DFT results

Calculations on a F_i-Zn_Si pair in Si (elemental silicon) (charge -1, C1 symmetry, local vibrational mode: the only one, mainly a stretch of Si-F) with r²SCAN yield an ω_harm of 808 cm-1, a harmonic vibrational frequency (64-site supercell, single k-point) of 785 cm-1 and a harmonic frequency with one ²⁸Si atom 1.63 Å from the defect's F replaced by ³⁰Si of 799 cm-1.